Computed values

Formula  Theory  Shortest nearest-neighbor distance across the interface [Å]  Interfacial dipole [eV]
Ti₂C(110)/K₃AuO(110) stack  r2SCAN+rVV10  1.90  2.89
Co₂Si(001)/MgPdF₆(011̄2) stack  r2SCAN+rVV10  1.61  -2.98